First-principles data

[DFT (r2SCAN)] (11-20)-oriented Ca2Mg2Cu surface in R-3m, 10.4 Å thick: E_surf = 0.70 J m⁻²
[DFT (r2SCAN)] Zn4STe3 in Amm2, neutral native tellurium interstitial, 32-atom supercell, referenced to the pure elements: defect formation energy = 1.97 eV
[mBJ] CuNO3 in R-3c, cadmium dopant on a copper site, site fraction 1/8: 589 nm reflectivity = 66.02 %, real part of the complex refractive index at 589 nm = 0.434, Im(ñ) at 589 nm = 1.747, real part of the complex refractive index at 193 nm = 1.641, Im(ñ) at 193 nm = 0.905
[DFT (r2SCAN)] TiW3N4 in Imm2: formation energy per atom = -0.71 eV per atom
[DFT (r2SCAN)] hexagonal CrSi2, ruthenium dopant on a silicon site, site fraction 1/18: unit-cell parameter a = 4.413 Å, c-axis length = 6.284 Å, doped-site bond distance d_avg, averaged over the 10 nearest neighbours = 2.531 Å, ΔV/V (per-atom volumes) = 1.653 %
[r2SCAN+D3(BJ)] (110)-oriented CdPo surface in F-43m, 9.5 Å thick: conduction band minimum below the vacuum level = 4.02 eV
[DFT (r2SCAN)] (110)-oriented Sc2NiAg surface in P4/mmm, 6.7 Å thick: workfunction = 3.42 eV
[DFT (r2SCAN)] Ti2Co3Al3 in P4mm: unit-cell parameter a = 3.768 Å, c-axis length = 7.403 Å
[DFT (r2SCAN)] (11-20)-oriented Lu2O2Se surface in P-3m1, 3.7 Å thick: E_surf = 1.13 J m⁻²
[hybrid DFT (HSE06)] YAu2Ga2 in Cmme, cadmium dopant on a gallium site (4-fold site), site fraction 1/12: substitutional energy = 0.55 eV
[WC] (10-10)-oriented NbAu2 surface in P6/mmm, 16.0 Å thick: near-Fermi-level density of states (DOS, window half-width ≈ 0.2 eV) = 0.718 states/eV per atom
[DFT (LDA)] K2Pb2O3 in I213, neutral potassium vacancy, 28-atom supercell, referenced to the pure elements (remark: doubtful: it includes the strain energy of another functional's geometry): defect formation energy = 3.36 eV
[TM] ZnMnSiO5 in P-1, neutral manganese-on-zinc antisite, 32-atom supercell, referenced to the pure elements (remark: not the ground state; doubtful: it includes the strain energy of another functional's geometry): defect formation energy = -0.19 eV
[LDA (VWN)] SrTl2O2 in R-3m, sheet, 1 layer: calculated band gap = 2.28 eV
[hybrid DFT (HSE06)] (10-10)-oriented Rb2NaIrBr6 surface in P-3m1, 19.1 Å thick: E_surf = 0.08 J m⁻²
[DFT (LDA)] Nb2V3Fe in R-3m: near-Fermi-level density of states (DOS, window half-width ≈ 0.4 eV) = 1.091 states/eV per atom